DFT results

## amorphous Ga-Zn oxide (Ga:Zn = 1:2), O atom (neighbours Ga at 1.83 Å (which has 4 O), Zn at 1.90 Å (3 O), Zn at 2.00 Å (5 O); 2.53 Å from the defect) at an O vacancy (charge +1; the missing O was bonded to 2 Ga and 1 Zn; nearest metals Zn at 1.4 Å, Ga at 2.1 Å, Ga at 2.5 Å, Ga at 2.7 Å and Ga at 3.3 Å)
LAK on r2SCAN geometries results
remark: a learned potential made the glass; this form is never the stable one in HSE06
net s spin on the atom (in its PAW sphere): 0.008 electrons
net p spin on the atom (in its PAW sphere): 0.061 electrons

## amorphous Ga-Zn-O with Ga:Zn = 2:1, Zn atom (neighbours O at 1.94, 1.97, 1.97 and 2.34 Å; nearest metal Ga at 2.98 Å; 3.84 Å from the defect) at an O vacancy (charge +1; the missing O was bonded to 2 Ga and 1 Zn; nearest metals Ga at 1.7 Å, Zn at 2.3 Å, Ga at 3.1 Å, Ga at 3.3 Å and Ga at 3.4 Å)
LAK on r2SCAN geometries results
remark: a learned potential made the glass; it may ionize in a larger cell; this form is never the stable one in HSE06
net s spin on the atom (in its PAW sphere): 0.005 electrons
net p spin on the atom (in its PAW sphere): 0.002 electrons
net d spin on the atom (in its PAW sphere): 0.002 electrons